compound; space group; system; theory; remark; result
aqueous oxidation of the Si-H bond of Si(OSiH3)2(SiH3)-H (a cluster model of silicon's native oxide) by HO2⁻; -; 3 further explicit waters, etchant at 1 mol/L, multistep oxidation; ωB97M-V/SMD//B3LYP-D4; this method missed its lab check; "Gibbs free energy barrier at 25 °C (largest rise from the reactants or any preceding minimum) 57.1 kJ mol⁻¹; log10 of the pseudo-first-order Eyring rate constant per bond in s⁻¹ at 25 °C and 1 mol/L etchant 2.8; log10 k_Eyring (second order, per bond, k in L mol⁻¹ s⁻¹, dilute limit, 25 °C) 4.3"
an isolated pair of neutral H and He atoms; -; lowest electronic state found, spin-unrestricted; scalar-relativistic r2SCAN; -; "expectation value of S² at a separation of 1.2 Å 0.75; expectation value of S² at a separation of 1.3 Å 0.75; expectation value of S² at a separation of 1.4 Å 0.75; expectation value of S² at a separation of 1.5 Å 0.75; expectation value of S² at a separation of 1.6 Å 0.75; expectation value of S² at a separation of 1.8 Å 0.75"
gas-phase dissociative ionization e⁻ + Pd(allyl)(NH2) → Pd(NH2) + allyl⁺ + 2 e⁻; -; -; r2SCAN-D4//ωB97X-D3(BJ); not checked against measurements; thermochemical threshold at 0 K 11.16 eV
clean RuAl(110); -; "surface Ru atom (bonded to 6 Al and 4 Ru, and to Br of the adsorbate; 0.1 Å above the adsorbate-free surface's top heavy atom; one of 2 alike) beside reacted HBr (split into Br (on Al and Ru) and H (on Ru)), coverage 1.00 per nm²"; r2SCAN+rVV10; other products may be lower; "shortest Ru–Al bond 2.55 Å; longest Ru–Al bond 2.64 Å; smallest bond length d(Ru–Ru) 2.96 Å; Ru-Ru bond length (max) 3.04 Å; substrate–adsorbate bond distance d(Ru–Br) 2.58 Å"
Zr-doped Pca21 HfO2, 75% of cation sites, with (100)-layered dopants occupying adjacent cation planes in sequence; -; stress-free, Zr24Hf8O64 cell; HSE06; -; "lattice constant a 5.262 Å; unit-cell parameter b 5.051 Å; c-axis lattice parameter 5.078 Å"
reaction Mo(EtCp)* → Mo* + (EtCp)* on Mo(110); -; -; rev-vdW-DF2; this method puts whole depositions too far uphill; energy change of the surface reaction, each species adsorbed on its own -0.02 eV
hydroxylated monoclinic ZrO2(-111) (4.5 bridging OH per nm²) with adsorbed SiH4; -; coverage 0.75 per nm², intact; r2SCAN+rVV10; a bond of the surface opens; "deformation energy of the surface 1.46 eV; E_def(adsorbate) 2.49 eV; interaction energy between the deformed adsorbate and the deformed surface -4.79 eV; nonlocal vdW term of the adsorption energy -0.22 eV; ΔZPE of adsorption 0.12 eV; harmonic wavenumber of the highest-frequency adsorbate mode 2083 cm⁻¹"
SiH(NMe2)3 adsorbed on fluorinated wurtzite ZnO(10-10), with 11.9 F per nm²; -; coverage 0.75 per nm², intact; r2SCAN+rVV10; "the surface is metastable, as it has a lower form; a bond of the surface opens"; "minimum N-Zn distance between adsorbate N and surface Zn 2.01 Å; largest Δd(Si-N) on adsorption 0.114 Å; largest Δd(C-N) on adsorption 0.039 Å"
C-type yttria; -; vacancy-assisted diffusion of substitutional Ti on Y sites, path: the lowest for long-range travel, charge -2; HSE06; "a rival form or path lies close; not checked against measurements"; "activation volume for migration (positive when the barrier increases with pressure) 5.3 Å³; dE_m/dε for in-plane biaxial strain, (001) plane (ε > 0 in tension, min. over orientations) -243 meV/%; strain derivative of the migration barrier for biaxial strain in the (001) plane (tensile positive), maximum over orientations 120 meV/%; min. dE_m/dε over orientations (uniaxial stress ∥ [110], tensile ε > 0) -161 meV/%; maximum strain derivative of the migration barrier over orientations, uniaxial stress along [110] (tensile strain positive) 67 meV/%"
e + AsO(OH) → O + As(OH)+ + 2e (dissociative ionization, gas phase); -; -; CCSD(T)//ωB97X-D3(BJ); not checked against measurements; thermochemical threshold at 0 K 14.07 eV
cubic boron nitride; -; (Va_B–Va_N) defect complex, in its lowest form at each charge; DD-r2SCAN; not checked against measurements; "lowest eigenvalue of the elastic dipole tensor in charge state 0 (positive for lattice expansion) -2.6 eV; intermediate eigenvalue of the elastic dipole tensor in charge state 0 (positive for lattice expansion) 15.7 eV; P1 in the 0 charge state (elastic dipole principal values ordered P1 ≥ P2 ≥ P3, positive for dilatation of the crystal) 15.7 eV"
B3 aluminum arsenide; -; F_i center, in the lowest form on its migration path; r²SCAN; not checked against measurements; "relaxation volume in charge state -1 with the Fermi level at the valence band maximum 4.8 Å³; defect relaxation volume in charge state -1 at EF = E_CBM 7.9 Å³"
gaseous IrOCl; -; name: chlorooxoiridium; binary-encounter-Bethe (BEB) theory on Hartree-Fock orbitals with an ωB97M-V threshold; "not checked against measurements; Hartree-Fock's electronic state may differ from DFT's"; "peak total electron-impact ionisation cross-section 8.83 Å²; electron ionization (EI) cross-section peak energy 83 eV"
β-ZrF4(100); -; top Zr atom (originally bonded to 6 F) carrying 2 NH2 (the surface has 2 F fewer), 1.54 nm² cell; r2SCAN+rVV10; a state may be metastable; "net Bader charge on the Zr atom 2.79 e; total Bader charge on the ligands -1.12 e; Δz(Zr), outward positive 0.04 Å; smallest bond length linking the zirconium atom to the surface 2.08 Å; number of bonds still linking the Zr atom to the surface 3"
InP(110) surface carrying 10.9 adsorbed chlorine atoms per nm², with no adsorbates beforehand; -; 1.47 nm² cell; r2SCAN+rVV10; "a rebuilt layer, which a real surface needn't reach; from a provisional projection"; "baseline mean ICOHP per surviving In–P back bond, prior to modification, surface In that goes on to bond 1 added Cl -4.35 eV; back-bond strength as mean ICOHP after modification, intact In–P bonds of surface In bonded to 1 added Cl -4.62 eV"
diamond cubic Si; Fd-3m; Ge on Si's site next to interstitial N, charge 0, Cs symmetry, local vibrational mode: the highest of 3 found about its light atoms; r²SCAN; further local modes may be missing; "wave number within the harmonic approximation 889 cm⁻¹; harmonic wavenumber for a supercell of 64 lattice sites with single-k-point sampling 901 cm⁻¹; harmonic vibrational frequency with the defect's ¹⁴N replaced by ¹⁵N 866 cm⁻¹; harmonic wavenumber for ²⁸Si → ³⁰Si substitution at a site 1.73 Å from the N atom of the defect 885 cm⁻¹"